{"formula": "InGaZnO4 quenched into the amorphous state at 270 K ps⁻¹", "case": "In atom (bonded to 5 O; 3.42 Å from the defect) at interstitial H (charge -1; as a hydroxyl; nearest metals Ga at 2.2 Å, In at 2.6 Å, In at 2.6 Å, Zn at 2.9 Å and In at 3.4 Å)", "xc": "HSE06 on r²SCAN geometries", "remark": "such values missed their lab check, which had only other elements; a learned potential made the glass; it may ionize in a larger cell; metals trap two of the electrons, and in HSE06 such forms are almost never as stable as charge +1", "¹¹⁵In nuclear quadrupole coupling constant (C_Q) [MHz]": 179}